Simulation summary

Ga substituting for Si in ZnSiO3 in Ibam (1 in 8) was studied in DFT-r2SCAN, where its substitutional energy equals 5.66 eV.